Relaxed structures from a DFT study of the reaction O-SnMe(NMe2)2* + NH3 → O-SnMe(NH2)(NMe2)* + HNMe2 (co-reactant's ligand exchange; following O-H* + SnMe(NMe2)3 → O-SnMe(NMe2)2* + HNMe2; the grafted Sn is bonded to one O of the surface) on α-cristobalite SiO2(101) with 4.9 single silanols per nm²

They can include metastable forms, forms that only their symmetry keeps from distorting, and reference structures, such as a clean host or a free molecule. Many lattices were held, and may come from another functional. Learned potentials proposed many of the starting structures, and made any amorphous part.

A slab (5 C, 33 H, 3 N, 64 O, 32 Si and 1 Sn atoms), relaxed in r2SCAN+rVV10 with the first 40 atoms held:
138
Lattice="12.8567 0 0 -2.0524 12.6918 0 0 0 25" pbc="T T F"
H 7.08 2.814 6
H 3.353 5.987 6
H -0.375 9.16 6
H 8.755 12.333 6
H 1.73 0.184 6.474
H 10.859 3.357 6.474
H 7.132 6.53 6.474
H 3.405 9.703 6.474
O 5.86 1.102 7.332
O 2.133 4.275 7.332
O 11.262 7.448 7.332
O 7.535 10.621 7.332
Si 6.589 2.542 7.355
Si 2.862 5.715 7.355
Si -0.866 8.888 7.355
Si 8.264 12.061 7.355
Si 2.254 0.294 7.843
O 9.266 0.518 7.774
Si 11.383 3.467 7.843
O 5.539 3.691 7.774
Si 7.656 6.64 7.843
O 1.812 6.864 7.774
Si 3.929 9.813 7.843
O 10.942 10.037 7.774
O 0 2.816 7.898
O 9.129 5.989 7.898
O 5.402 9.162 7.898
O 1.675 12.335 7.898
Si 5.232 0.017 8.345
O 2.383 1.84 8.29
Si 1.505 3.19 8.345
O 11.512 5.013 8.29
Si 10.634 6.363 8.345
O 7.785 8.186 8.29
Si 6.907 9.536 8.345
O 4.058 11.358 8.29
O 7.806 2.577 8.414
O 4.078 5.75 8.414
O 0.351 8.923 8.414
O 9.48 12.096 8.414
Si 10.774 11.24 8.84
Si 9.112 1.721 8.858
O 10.407 2.683 8.863
Si 5.373 4.888 8.869
O 6.68 5.843 8.865
Si 1.65 8.067 8.852
O 2.957 9.016 8.867
O -0.772 12.183 8.87
O 5.238 0.63 9.843
O 1.518 3.883 9.788
O 10.681 7 9.826
O 6.964 10.151 9.832
O 10.495 10.648 10.317
O 8.986 1.163 10.371
O 5.166 4.341 10.379
O 1.435 7.529 10.364
O 0.169 2.152 11.218
Si 0.908 3.599 11.245
O 9.195 5.318 11.197
Si 9.989 6.726 11.248
O 5.5 8.48 11.247
Si 4.606 0.419 11.322
Si 6.291 9.897 11.268
O 1.765 11.685 11.309
O -0.169 4.771 11.581
O 8.964 7.93 11.574
O 5.285 11.114 11.575
O 3.615 1.631 11.678
Si 11.043 10.842 11.816
Si 9.455 1.382 11.912
Si 5.61 4.503 11.935
Si 1.903 7.726 11.897
O -0.353 10.172 11.949
O 7.113 3.932 12.132
O 3.376 7.118 12.122
O 10.944 0.838 12.214
O -1.667 12.388 12.232
O 9.501 2.949 12.311
O 2.096 3.709 12.306
O 5.731 6.077 12.337
O 5.813 0.38 12.41
Si 12.524 1.145 12.396
Si 8.652 4.316 12.36
O 11.128 6.738 12.405
Si 4.923 7.468 12.382
O 1.99 9.268 12.376
O 7.445 9.898 12.412
Si 1.138 10.656 12.386
Si -0.394 5.875 12.732
Si 8.769 9.033 12.74
Si 5.101 12.231 12.74
O 8.406 0.56 12.825
O 0.846 6.924 12.846
O 10.052 10.027 12.828
Si 3.288 2.725 12.869
O 4.616 3.704 12.914
O 0.047 1.797 13.831
O 8.874 5.077 13.799
O 5.086 8.208 13.838
O 1.145 11.345 13.829
H 1.032 1.881 14.023
H 4.87 10.508 14.125
O 2.762 2.075 14.2
H 9.77 4.994 14.155
O -0.699 5.166 14.169
H 8.656 7.314 14.153
H 5.977 8.191 14.213
O 8.546 8.277 14.169
H -1.179 9.278 14.247
O 4.981 11.467 14.172
H -0.308 4.293 14.313
H 0.201 8.416 14.394
H 10.699 11.901 14.761
N -0.422 9.052 14.895
H 3.253 12.655 15.044
H 3.151 1.021 15.218
H 10.123 10.466 15.648
H -0.843 8.52 15.652
Sn 0.671 11.069 15.722
H 5.285 1.548 15.845
C 10.524 11.49 15.756
C 4.979 0.499 15.931
N 3.513 0.422 16.047
H 2.607 9.249 16.022
H 9.736 12.097 16.221
N -1.126 11.567 16.56
H 5.461 0.06 16.809
C 2.084 9.854 16.766
H 1.957 1.06 17.304
C 3.045 1.092 17.271
H 3.384 2.133 17.268
H 2.809 10.462 17.305
H 1.565 9.197 17.465
H 11.247 9.923 17.869
C -1.325 10.993 17.879
H 3.451 0.592 18.157
H 10.723 11.528 18.396
H -0.424 11.095 18.494

A slab (5 C, 33 H, 3 N, 64 O, 32 Si and 1 Sn atoms), relaxed in r2SCAN+rVV10 with the first 40 atoms held:
138
Lattice="12.8567 0 0 -2.0524 12.6918 0 0 0 25" pbc="T T F"
H 7.08 2.814 6
H 3.353 5.987 6
H -0.375 9.16 6
H 8.755 12.333 6
H 1.73 0.184 6.474
H 10.859 3.357 6.474
H 7.132 6.53 6.474
H 3.405 9.703 6.474
O 5.86 1.102 7.332
O 2.133 4.275 7.332
O 11.262 7.448 7.332
O 7.535 10.621 7.332
Si 6.589 2.542 7.355
Si 2.862 5.715 7.355
Si -0.866 8.888 7.355
Si 8.264 12.061 7.355
Si 2.254 0.294 7.843
O 9.266 0.518 7.774
Si 11.383 3.467 7.843
O 5.539 3.691 7.774
Si 7.656 6.64 7.843
O 1.812 6.864 7.774
Si 3.929 9.813 7.843
O 10.942 10.037 7.774
O 0 2.816 7.898
O 9.129 5.989 7.898
O 5.402 9.162 7.898
O 1.675 12.335 7.898
Si 5.232 0.017 8.345
O 2.383 1.84 8.29
Si 1.505 3.19 8.345
O 11.512 5.013 8.29
Si 10.634 6.363 8.345
O 7.785 8.186 8.29
Si 6.907 9.536 8.345
O 4.058 11.358 8.29
O 7.806 2.577 8.414
O 4.078 5.75 8.414
O 0.351 8.923 8.414
O 9.48 12.096 8.414
Si 10.777 11.241 8.847
Si 9.11 1.721 8.85
O 10.409 2.68 8.864
Si 5.376 4.887 8.855
O 6.679 5.845 8.866
Si 1.652 8.064 8.856
O 2.954 9.021 8.866
O -0.773 12.19 8.869
O 1.528 3.891 9.787
O 10.676 7.01 9.821
O 6.916 10.178 9.827
O 5.229 0.619 9.851
O 5.182 4.27 10.339
O 10.534 10.686 10.346
O 8.954 1.154 10.352
O 1.471 7.485 10.356
O 0.154 2.154 11.176
Si 0.875 3.61 11.221
O 9.171 5.377 11.216
Si 4.615 0.397 11.334
Si 9.993 6.772 11.255
O 5.467 8.548 11.272
Si 6.258 9.965 11.285
O 1.76 11.68 11.354
O -0.2 4.763 11.576
O 9.004 8.001 11.586
O 5.277 11.187 11.643
O 3.6 1.615 11.678
Si 9.429 1.397 11.882
Si 5.663 4.504 11.87
Si 1.938 7.679 11.897
Si 11.063 10.868 11.86
O -0.34 10.21 12.029
O 10.915 0.807 12.147
O 7.141 3.902 12.128
O 9.554 2.973 12.235
O 5.795 6.082 12.165
O 3.415 7.082 12.156
Si 12.469 1.159 12.338
O 2.055 3.682 12.308
O 2.019 9.232 12.315
O -1.646 12.435 12.278
O 5.786 0.42 12.449
Si 8.677 4.322 12.352
O 11.143 6.763 12.397
Si 4.971 7.456 12.367
O 7.446 9.961 12.39
Si 1.183 10.614 12.435
Si -0.397 5.883 12.731
Si 8.762 9.105 12.745
O 8.386 0.64 12.834
Si 3.324 2.781 12.774
O 0.885 6.863 12.829
Si 5.086 12.286 12.837
O 4.628 3.748 12.864
O 10.027 10.117 12.862
O -0.087 1.883 13.779
O 8.897 5.023 13.815
O 5.23 8.022 13.864
O 1.263 11.225 13.902
H 0.864 2.049 13.958
H 9.81 4.995 14.139
O -0.735 5.14 14.147
H 6.135 8.277 14.089
O 2.785 2.187 14.174
H -0.44 4.224 14.225
H 8.678 7.416 14.21
O 8.462 8.356 14.164
O 5.037 11.648 14.293
H -0.78 12.508 14.306
H 2.573 8.939 14.813
H 4.275 11.183 14.805
H 3.261 1.571 14.864
H 5.807 0.716 15.262
H -1.463 11.409 15.282
N -0.855 12.227 15.282
H 5.259 2.355 15.661
H 4.029 8.619 15.742
H 0.686 0.274 15.755
C 3.07 9.14 15.765
N 3.283 10.584 15.93
Sn 1.388 11.513 15.86
C 5.251 1.308 15.991
N 3.862 0.846 16.093
H 2.467 8.705 16.58
H -0.246 9.615 16.896
H 5.777 1.26 16.954
H 3.172 2.59 17.042
H 4.98 10.315 17.139
C 3.185 1.506 17.208
C 4.006 10.82 17.178
H 2.148 1.171 17.29
H 4.194 11.886 17.321
C 0.331 10.407 17.378
H -0.353 11.079 17.899
H 1.026 9.959 18.087
H 3.476 10.433 18.066
H 3.681 1.318 18.172

A slab (5 C, 33 H, 3 N, 64 O, 32 Si and 1 Sn atoms), relaxed in r2SCAN+rVV10 with the first 40 atoms held:
138
Lattice="12.8567 0 0 -2.0524 12.6918 0 0 0 25" pbc="T T F"
H 7.08 2.814 6
H 3.353 5.987 6
H -0.375 9.16 6
H 8.755 12.333 6
H 1.73 0.184 6.474
H 10.859 3.357 6.474
H 7.132 6.53 6.474
H 3.405 9.703 6.474
O 5.86 1.102 7.332
O 2.133 4.275 7.332
O 11.262 7.448 7.332
O 7.535 10.621 7.332
Si 6.589 2.542 7.355
Si 2.862 5.715 7.355
Si -0.866 8.888 7.355
Si 8.264 12.061 7.355
Si 2.254 0.294 7.843
O 9.266 0.518 7.774
Si 11.383 3.467 7.843
O 5.539 3.691 7.774
Si 7.656 6.64 7.843
O 1.812 6.864 7.774
Si 3.929 9.813 7.843
O 10.942 10.037 7.774
O 0 2.816 7.898
O 9.129 5.989 7.898
O 5.402 9.162 7.898
O 1.675 12.335 7.898
Si 5.232 0.017 8.345
O 2.383 1.84 8.29
Si 1.505 3.19 8.345
O 11.512 5.013 8.29
Si 10.634 6.363 8.345
O 7.785 8.186 8.29
Si 6.907 9.536 8.345
O 4.058 11.358 8.29
O 7.806 2.577 8.414
O 4.078 5.75 8.414
O 0.351 8.923 8.414
O 9.48 12.096 8.414
Si 9.107 1.718 8.846
Si 10.776 11.238 8.848
O 10.407 2.678 8.868
Si 5.376 4.888 8.854
O 6.68 5.846 8.867
Si 1.655 8.067 8.854
O 2.956 9.024 8.866
O -0.775 12.191 8.868
O 5.262 0.668 9.828
O 1.486 3.855 9.811
O 10.678 7 9.824
O 6.934 10.185 9.823
O 8.939 1.102 10.33
O 5.177 4.287 10.341
O 10.536 10.656 10.336
O 1.499 7.502 10.363
O 1.78 11.683 11.2
Si 4.623 0.404 11.29
O 0.143 2.192 11.332
Si 0.894 3.63 11.29
O 9.22 5.382 11.295
Si 10.034 6.778 11.279
O 5.563 8.502 11.274
Si 6.31 9.94 11.288
O 9.021 7.994 11.597
O 3.609 1.6 11.682
O -0.131 4.821 11.671
O 5.285 11.129 11.654
Si 9.447 1.337 11.845
Si 11.099 10.846 11.839
Si 5.714 4.478 11.86
Si 2.002 7.728 11.887
O 7.192 3.854 12.04
O -0.294 10.185 11.959
O 10.914 0.712 12.111
O 3.473 7.116 12.146
O 9.588 2.908 12.18
O 5.84 6.047 12.215
O -1.609 12.409 12.222
O 2.127 3.696 12.322
O 2.098 9.292 12.283
Si 1.216 10.653 12.319
O 5.791 0.383 12.414
Si 12.46 1.087 12.389
Si 8.724 4.266 12.358
O 11.202 6.818 12.395
Si 5.036 7.436 12.38
O 7.497 9.985 12.389
Si 8.802 9.108 12.749
O 8.393 0.611 12.835
Si 3.374 2.773 12.782
Si -0.324 5.979 12.794
Si 5.089 12.263 12.801
O 4.705 3.702 12.863
O 0.96 6.957 12.857
O 10.088 10.086 12.859
O 1.308 11.395 13.732
O -0.238 1.662 13.91
O 8.987 4.841 13.854
O 5.287 8.039 13.869
H 6.212 8.199 14.112
H 0.66 1.944 14.152
O 2.884 2.202 14.209
O 8.455 8.375 14.168
O -0.526 5.367 14.285
H 8.823 7.493 14.301
O 5.009 11.656 14.291
H 11.441 5.032 14.446
H 9.256 4.105 14.488
H 4.345 10.983 14.584
H 3.353 1.516 14.767
H 2.174 8.605 14.837
H 9.251 1.93 14.948
H 10.798 2.429 14.898
N 9.874 2.674 15.255
H 5.942 0.652 15.447
H 3.709 8.143 15.56
C 2.815 8.752 15.711
Sn 1.53 11.352 15.676
N 3.202 10.166 15.829
H 5.29 2.229 15.935
H -1.13 11.237 15.945
N 3.935 0.636 16.105
H -0.453 9.606 16.141
C 5.301 1.156 16.172
H 9.921 2.616 16.267
C -0.344 10.654 16.426
H 2.282 8.382 16.602
H 4.984 9.786 16.856
H 3.056 2.306 17.022
C 4.065 10.369 16.992
H 2.068 0.843 17.07
C 3.092 1.218 17.149
H 4.352 11.419 17.076
H 5.742 1.04 17.173
H -0.413 10.752 17.509
H 3.605 10.046 17.94
H 3.465 1.007 18.164

A slab (5 C, 30 H, 2 N, 64 O, 32 Si and 1 Sn atoms), relaxed in r2SCAN+rVV10 with the first 40 atoms held:
134
Lattice="12.8567 0 0 -2.0524 12.6918 0 0 0 25" pbc="T T F"
H 7.08 2.814 6
H 3.353 5.987 6
H -0.375 9.16 6
H 8.755 12.333 6
H 1.73 0.184 6.474
H 10.859 3.357 6.474
H 7.132 6.53 6.474
H 3.405 9.703 6.474
O 5.86 1.102 7.332
O 2.133 4.275 7.332
O 11.262 7.448 7.332
O 7.535 10.621 7.332
Si 6.589 2.542 7.355
Si 2.862 5.715 7.355
Si -0.866 8.888 7.355
Si 8.264 12.061 7.355
Si 2.254 0.294 7.843
O 9.266 0.518 7.774
Si 11.383 3.467 7.843
O 5.539 3.691 7.774
Si 7.656 6.64 7.843
O 1.812 6.864 7.774
Si 3.929 9.813 7.843
O 10.942 10.037 7.774
O 0 2.816 7.898
O 9.129 5.989 7.898
O 5.402 9.162 7.898
O 1.675 12.335 7.898
Si 5.232 0.017 8.345
O 2.383 1.84 8.29
Si 1.505 3.19 8.345
O 11.512 5.013 8.29
Si 10.634 6.363 8.345
O 7.785 8.186 8.29
Si 6.907 9.536 8.345
O 4.058 11.358 8.29
O 7.806 2.577 8.414
O 4.078 5.75 8.414
O 0.351 8.923 8.414
O 9.48 12.096 8.414
Si 10.775 11.238 8.849
Si 9.11 1.72 8.853
O 10.409 2.68 8.865
Si 5.376 4.889 8.854
O 6.68 5.846 8.867
Si 1.652 8.066 8.856
O 2.955 9.02 8.866
O -0.774 12.188 8.868
O 5.246 0.65 9.836
O 1.522 3.856 9.806
O 10.677 7.007 9.823
O 6.922 10.172 9.828
O 5.177 4.294 10.346
O 10.519 10.665 10.337
O 8.956 1.149 10.357
O 1.471 7.502 10.363
O 0.133 2.139 11.229
Si 0.875 3.581 11.248
O 9.203 5.336 11.206
O 1.761 11.657 11.218
Si 4.601 0.382 11.295
Si 9.997 6.748 11.255
O 5.49 8.507 11.264
Si 6.269 9.929 11.28
O -0.173 4.761 11.596
O 8.978 7.953 11.59
O 5.258 11.133 11.631
O 3.584 1.584 11.675
Si 9.427 1.369 11.893
Si 5.665 4.501 11.877
Si 1.933 7.702 11.903
Si 11.053 10.84 11.853
O -0.338 10.185 11.979
O 7.146 3.902 12.111
O 10.904 0.776 12.172
O 5.778 6.069 12.235
O 3.407 7.099 12.168
O 9.539 2.94 12.267
O 2.06 3.646 12.336
Si 8.684 4.304 12.349
O 2.021 9.258 12.329
Si 1.173 10.641 12.343
O -1.658 12.397 12.263
O 5.761 0.371 12.424
Si 12.465 1.112 12.38
O 11.145 6.75 12.398
Si 4.965 7.455 12.386
O 7.448 9.942 12.39
Si -0.387 5.886 12.742
Si 8.757 9.068 12.745
O 8.365 0.599 12.827
Si 3.337 2.75 12.779
O 0.88 6.888 12.838
O 10.035 10.058 12.845
Si 5.068 12.253 12.794
O 4.643 3.711 12.854
O 1.269 11.395 13.748
O -0.101 1.798 13.835
O 8.892 5.022 13.807
O 5.203 8.079 13.868
H 0.844 1.865 14.067
H 9.799 4.984 14.146
H 6.119 8.276 14.109
O 2.861 2.167 14.206
O -0.716 5.157 14.166
H 8.662 7.388 14.214
O 8.431 8.325 14.16
H -0.396 4.252 14.269
O 4.989 11.614 14.27
H 4.315 10.95 14.553
H 3.368 1.518 14.793
H 2.048 8.612 14.912
H 5.981 0.653 15.418
H 3.607 8.127 15.569
Sn 1.52 11.394 15.691
C 2.733 8.756 15.754
N 3.155 10.161 15.84
H 5.368 2.241 15.92
H -1.133 11.457 16.009
N 3.974 0.68 16.087
C 5.354 1.167 16.148
H -0.575 9.777 16.145
C -0.383 10.804 16.458
H 2.236 8.407 16.674
H 4.952 9.747 16.828
H 3.164 2.366 17.037
C 4.054 10.359 16.977
H 4.374 11.401 17.035
H 2.116 0.946 17.062
H 5.797 1.033 17.146
C 3.155 1.275 17.145
H -0.426 10.876 17.544
H 3.609 10.064 17.942
H 3.521 1.033 18.154

A slab (3 C, 26 H, 2 N, 64 O, 32 Si and 1 Sn atoms), relaxed in r2SCAN+rVV10 with the first 40 atoms held:
128
Lattice="12.8567 0 0 -2.0524 12.6918 0 0 0 25" pbc="T T F"
H 7.08 2.814 6
H 3.353 5.987 6
H -0.375 9.16 6
H 8.755 12.333 6
H 1.73 0.184 6.474
H 10.859 3.357 6.474
H 7.132 6.53 6.474
H 3.405 9.703 6.474
O 5.86 1.102 7.332
O 2.133 4.275 7.332
O 11.262 7.448 7.332
O 7.535 10.621 7.332
Si 6.589 2.542 7.355
Si 2.862 5.715 7.355
Si -0.866 8.888 7.355
Si 8.264 12.061 7.355
Si 2.254 0.294 7.843
O 9.266 0.518 7.774
Si 11.383 3.467 7.843
O 5.539 3.691 7.774
Si 7.656 6.64 7.843
O 1.812 6.864 7.774
Si 3.929 9.813 7.843
O 10.942 10.037 7.774
O 0 2.816 7.898
O 9.129 5.989 7.898
O 5.402 9.162 7.898
O 1.675 12.335 7.898
Si 5.232 0.017 8.345
O 2.383 1.84 8.29
Si 1.505 3.19 8.345
O 11.512 5.013 8.29
Si 10.634 6.363 8.345
O 7.785 8.186 8.29
Si 6.907 9.536 8.345
O 4.058 11.358 8.29
O 7.806 2.577 8.414
O 4.078 5.75 8.414
O 0.351 8.923 8.414
O 9.48 12.096 8.414
Si 10.774 11.237 8.849
Si 9.108 1.72 8.854
O 10.408 2.677 8.865
Si 5.378 4.892 8.855
O 6.681 5.848 8.866
Si 1.651 8.066 8.854
O 2.956 9.019 8.867
O -0.774 12.187 8.868
O 5.243 0.652 9.833
O 1.532 3.834 9.82
O 10.674 7.005 9.823
O 6.937 10.176 9.825
O 10.506 10.66 10.333
O 8.94 1.148 10.358
O 5.189 4.323 10.356
O 1.461 7.493 10.355
O 0.126 2.115 11.224
O 9.227 5.307 11.207
O 5.497 8.484 11.222
O 1.772 11.649 11.221
Si 4.59 0.385 11.289
Si 0.881 3.551 11.263
Si 10.003 6.729 11.256
Si 6.279 9.905 11.266
O -0.164 4.739 11.605
O 8.968 7.92 11.597
O 5.255 11.098 11.625
O 3.579 1.585 11.668
Si 11.055 10.819 11.846
Si 9.422 1.35 11.893
Si 5.667 4.514 11.893
Si 1.928 7.692 11.894
O -0.334 10.167 11.936
O 7.149 3.917 12.125
O 3.409 7.095 12.137
O 10.897 0.751 12.152
O 9.524 2.914 12.292
O 5.781 6.079 12.29
O 2.03 9.245 12.315
Si 1.17 10.625 12.336
O -1.663 12.373 12.266
O 5.774 0.399 12.399
Si 12.459 1.088 12.373
O 2.042 3.595 12.38
Si 8.694 4.294 12.363
O 11.156 6.742 12.391
Si 4.958 7.463 12.367
O 7.441 9.917 12.394
Si -0.38 5.872 12.743
Si 8.756 9.042 12.747
O 8.366 0.556 12.828
Si 3.348 2.728 12.805
O 4.637 3.718 12.846
O 0.891 6.869 12.832
O 10.037 10.026 12.834
Si 5.049 12.242 12.752
O 1.235 11.349 13.748
O -0.131 1.781 13.827
O 8.917 5.02 13.812
O 5.183 8.181 13.822
H 0.795 1.77 14.124
O 2.965 2.113 14.242
H 9.824 4.974 14.151
O -0.728 5.158 14.168
H 8.701 7.387 14.248
H 6.094 8.146 14.153
O 8.415 8.306 14.163
H 4.995 10.598 14.249
O 4.801 11.544 14.209
H -0.365 4.274 14.31
H 3.585 1.518 14.769
H 3.046 8.977 15.165
H -1.409 12.281 15.355
H 5.482 0.509 15.516
H -1.239 9.816 15.647
Sn 1.739 11.268 15.657
N 4.503 0.499 15.793
C 2.945 9.568 16.076
H 1.68 0.645 16.342
C -0.917 12.388 16.336
H 3.931 9.891 16.41
C -0.75 10.011 16.618
H 4.462 0.863 16.742
N -0.026 11.277 16.651
H -0.081 9.173 16.837
H 2.47 8.973 16.855
H -1.709 12.453 17.094
H -1.537 10.012 17.383

A slab (3 C, 26 H, 2 N, 64 O, 32 Si and 1 Sn atoms), relaxed in r2SCAN+rVV10 with the first 40 atoms held:
128
Lattice="12.8567 0 0 -2.0524 12.6918 0 0 0 25" pbc="T T F"
H 7.08 2.814 6
H 3.353 5.987 6
H -0.375 9.16 6
H 8.755 12.333 6
H 1.73 0.184 6.474
H 10.859 3.357 6.474
H 7.132 6.53 6.474
H 3.405 9.703 6.474
O 5.86 1.102 7.332
O 2.133 4.275 7.332
O 11.262 7.448 7.332
O 7.535 10.621 7.332
Si 6.589 2.542 7.355
Si 2.862 5.715 7.355
Si -0.866 8.888 7.355
Si 8.264 12.061 7.355
Si 2.254 0.294 7.843
O 9.266 0.518 7.774
Si 11.383 3.467 7.843
O 5.539 3.691 7.774
Si 7.656 6.64 7.843
O 1.812 6.864 7.774
Si 3.929 9.813 7.843
O 10.942 10.037 7.774
O 0 2.816 7.898
O 9.129 5.989 7.898
O 5.402 9.162 7.898
O 1.675 12.335 7.898
Si 5.232 0.017 8.345
O 2.383 1.84 8.29
Si 1.505 3.19 8.345
O 11.512 5.013 8.29
Si 10.634 6.363 8.345
O 7.785 8.186 8.29
Si 6.907 9.536 8.345
O 4.058 11.358 8.29
O 7.806 2.577 8.414
O 4.078 5.75 8.414
O 0.351 8.923 8.414
O 9.48 12.096 8.414
Si 10.773 11.238 8.847
Si 9.109 1.72 8.854
O 10.409 2.678 8.865
Si 5.378 4.892 8.855
O 6.681 5.847 8.866
Si 1.651 8.065 8.855
O 2.956 9.018 8.867
O -0.774 12.186 8.87
O 5.245 0.654 9.832
O 1.534 3.831 9.822
O 10.68 7.005 9.822
O 6.929 10.176 9.827
O 10.498 10.66 10.33
O 8.949 1.149 10.359
O 5.188 4.32 10.355
O 1.46 7.49 10.354
O 0.142 2.099 11.224
O 9.234 5.302 11.199
O 5.511 8.475 11.23
O 1.786 11.632 11.206
Si 4.602 0.368 11.289
Si 0.89 3.539 11.265
Si 10.011 6.723 11.254
Si 6.285 9.9 11.275
O -0.161 4.719 11.616
O 8.977 7.911 11.599
O 3.583 1.562 11.681
O 5.26 11.086 11.654
Si 11.056 10.807 11.838
Si 9.43 1.352 11.894
Si 5.674 4.507 11.89
Si 1.934 7.683 11.892
O -0.333 10.153 11.918
O 7.157 3.909 12.112
O 3.415 7.085 12.125
O 10.905 0.749 12.158
O 9.538 2.916 12.291
O 5.785 6.069 12.293
O 2.027 9.236 12.317
Si 1.17 10.614 12.32
O -1.659 12.357 12.277
O 5.784 0.383 12.397
Si 12.468 1.077 12.375
O 2.05 3.578 12.383
Si 8.7 4.291 12.356
O 11.165 6.731 12.39
Si 4.961 7.454 12.37
O 7.458 9.912 12.39
Si -0.373 5.861 12.745
Si 8.765 9.031 12.749
O 8.373 0.567 12.829
Si 3.361 2.716 12.806
O 4.649 3.703 12.845
O 0.9 6.855 12.829
O 10.05 10.015 12.839
Si 5.064 12.242 12.774
O 1.242 11.359 13.719
O -0.112 1.765 13.831
O 8.913 5.024 13.804
O 5.167 8.165 13.828
H 0.826 1.811 14.087
H 9.816 4.973 14.153
O -0.718 5.157 14.177
H 8.686 7.365 14.233
H 6.078 8.177 14.157
O 8.433 8.296 14.166
O 2.974 2.111 14.25
H -0.36 4.272 14.32
H 4.79 10.622 14.277
O 4.874 11.583 14.252
H 3.6 1.538 14.794
H 3.212 9.011 15.331
H -1.641 11.693 15.254
H 5.269 0.086 15.413
H 0.837 8.192 15.358
Sn 0.994 11.526 15.669
N 4.377 0.388 15.808
C -1.029 12.008 16.1
H 0.916 0.391 16.238
C 0.736 8.666 16.349
C 3.018 9.439 16.328
H -0.309 8.963 16.48
N 1.625 9.809 16.534
H 3.67 10.306 16.469
H 4.559 0.724 16.748
H -1.348 11.485 17
H 0.957 7.899 17.102
H 3.312 8.681 17.068

A slab (3 C, 26 H, 2 N, 64 O, 32 Si and 1 Sn atoms), relaxed in r2SCAN+rVV10 with the first 40 atoms held:
128
Lattice="12.8567 0 0 -2.0524 12.6918 0 0 0 25" pbc="T T F"
H 7.08 2.814 6
H 3.353 5.987 6
H -0.375 9.16 6
H 8.755 12.333 6
H 1.73 0.184 6.474
H 10.859 3.357 6.474
H 7.132 6.53 6.474
H 3.405 9.703 6.474
O 5.86 1.102 7.332
O 2.133 4.275 7.332
O 11.262 7.448 7.332
O 7.535 10.621 7.332
Si 6.589 2.542 7.355
Si 2.862 5.715 7.355
Si -0.866 8.888 7.355
Si 8.264 12.061 7.355
Si 2.254 0.294 7.843
O 9.266 0.518 7.774
Si 11.383 3.467 7.843
O 5.539 3.691 7.774
Si 7.656 6.64 7.843
O 1.812 6.864 7.774
Si 3.929 9.813 7.843
O 10.942 10.037 7.774
O 0 2.816 7.898
O 9.129 5.989 7.898
O 5.402 9.162 7.898
O 1.675 12.335 7.898
Si 5.232 0.017 8.345
O 2.383 1.84 8.29
Si 1.505 3.19 8.345
O 11.512 5.013 8.29
Si 10.634 6.363 8.345
O 7.785 8.186 8.29
Si 6.907 9.536 8.345
O 4.058 11.358 8.29
O 7.806 2.577 8.414
O 4.078 5.75 8.414
O 0.351 8.923 8.414
O 9.48 12.096 8.414
Si 9.111 1.722 8.85
Si 10.772 11.238 8.845
O 10.409 2.681 8.863
Si 5.377 4.89 8.856
O 6.68 5.847 8.867
Si 1.649 8.066 8.852
O 2.957 9.015 8.869
O -0.773 12.184 8.87
O 5.268 0.647 9.837
O 1.546 3.838 9.817
O 10.689 7.01 9.819
O 6.913 10.145 9.843
O 10.485 10.66 10.325
O 8.966 1.149 10.35
O 5.185 4.308 10.354
O 1.43 7.499 10.352
O 0.188 2.076 11.212
O 9.228 5.308 11.176
Si 10.019 6.719 11.249
O 1.845 11.58 11.174
Si 4.646 0.326 11.296
Si 0.92 3.521 11.263
O 5.538 8.476 11.341
Si 6.311 9.905 11.321
O -0.142 4.685 11.629
O 8.995 7.909 11.608
O 3.594 1.491 11.698
O 5.31 11.103 11.706
O -0.309 10.136 11.839
Si 11.077 10.797 11.82
Si 9.464 1.367 11.877
Si 5.682 4.473 11.888
Si 1.925 7.651 11.884
O 10.936 0.751 12.133
O 7.174 3.888 12.09
O 3.403 7.032 12.062
O 9.586 2.936 12.257
Si 8.712 4.288 12.332
O 5.77 6.032 12.309
Si 1.184 10.585 12.272
O -1.628 12.343 12.267
O 5.796 0.332 12.431
Si 12.499 1.062 12.363
O 2.096 3.559 12.365
O 11.174 6.7 12.384
Si 4.932 7.409 12.4
O 2.027 9.196 12.36
O 7.512 9.916 12.408
Si -0.37 5.829 12.749
O 8.404 0.619 12.819
Si 3.381 2.664 12.798
O 4.679 3.635 12.844
O 0.901 6.828 12.837
Si 8.81 9.025 12.767
O 10.106 9.997 12.843
Si 5.122 12.26 12.84
O 1.192 11.363 13.668
O -0.087 1.754 13.819
O 8.913 5.021 13.783
O 4.985 8.026 13.91
H 0.851 1.801 14.077
H 9.814 4.974 14.136
O 2.944 2.088 14.246
O -0.712 5.126 14.182
H 8.67 7.336 14.211
H 5.844 8.335 14.223
O 8.531 8.293 14.193
H -0.399 4.22 14.296
O 5.09 11.698 14.339
H 4.393 11.086 14.701
H 3.373 1.346 14.751
H 3.256 9.263 14.982
N 3.244 10.11 15.549
H -1.167 10.352 15.582
Sn 1.417 11.029 15.582
H 5.828 0.295 15.938
N 3.728 0.276 16.189
H -0.214 8.973 16.183
C -0.359 10.052 16.252
H 3.619 9.862 16.459
C 5.067 0.695 16.612
H 5.128 1.791 16.577
H 1.701 0.478 16.752
C 2.694 0.797 17.084
H 2.71 1.893 17.059
H -0.601 10.329 17.277
H 5.304 0.384 17.641
H 2.83 0.483 18.13
